DFT results

Compound & Space group & System & lab value & Theory & Remark & Result \\
\hline
YGaSe$_{2}$(11$\bar{2}$0) surface & R$\bar{3}$m & 10.1 Å thick film & - & DFT-r2SCAN & - & electron affinity (EA) 3.3 eV \\
InO & I4/mmm & Pb replacing In (Pb$_\text{In}$), x_Pb = 10% & - & DFT-r2SCAN & doubtful: the moment doesn't fit the electron count, so bands are partly filled on this k-mesh & total spin magnetic moment of the cell 0.704 μB; maximum local spin moment 0.088 μB \\
CaPb$_{2}$Te$_{3}$ & - & film, in (010) orientation,, ~10 Å thick, outermost Ca replaced by Zn & - & HISS & - & electron affinity (EA) 4.4 eV \\
NiTi & Pnma & - & - & HSEsol & - & DOS near E$_{F}$ (about ±0.4 eV) 0.492 states/eV per atom \\
Zn3Hg5Se4Te4 & Cm & - & - & DFT-PBEsol & - & ΔH$_{f}$ -0.3 eV per atom \\
HfTaSnS$_{6}$ & P3m1 & Se replacing S (Se$_\text{S}$) (site 3 of 6), site fraction 1/24 & - & DFT-r2SCAN & - & DOS near E$_{F}$ (about ±0.4 eV) 0.230 states/eV per atom \\
RbCl$_{2}$ & I4/mmm & neutral Rb self-interstitial (Rb$_\text{i}$), 30-atom supercell & - & DD-RSH-CAM & - & total spin magnetic moment of the cell 1 μB; maximum local spin moment 0.378 μB \\
LaMnRuP$_{2}$ & I$\bar{4}$m2 & neutral P self-interstitial (P$_\text{i}$), 25-atom supercell & - & optB86b-vdW & - & DOS near E$_{F}$ (about ±0.4 eV) 0.630 states/eV per atom \\
BaSi$_{2}$ & Pnma & Pd replacing Si (Pd$_\text{Si}$) (site 3 of 3), site fraction 1/16 & - & DFT-r2SCAN & - & ΔE$_{sub}$ 0.9 eV \\
ZrTi$_{2}$SnSe$_{8}$ & C2/m & atomically thin sheet, 2L & - & rVV10 & doubtful: the cells may differ in a second way, such as a distortion that only some of them made, so their differences needn't come from the stated change & work function φ 5.8 eV \\
HgZnTe$_{2}$ & Pmn2$_{1}$ & - & - & DFT-r2SCAN & - & calculated widest gap in the density of states around E$_{F}$ 0.458 eV; calculated energy of the lowest unoccupied state relative to the highest occupied state 0.458 eV \\
La2SiO5 & P21/c & B substituting for Si, 1 in 4 & La2SiO5 (P21/c): optical gap 4.94 eV (undoped, indirect Tauc plot, diffuse reflectance) & DFT-HSE06 & - & calculated widest gap in the density of states around E$_{F}$ 3.859 eV; calculated energy of the lowest unoccupied state relative to the highest occupied state 2.313 eV; total spin magnetic moment of the cell 1 μB; maximum local spin moment 0.599 μB \\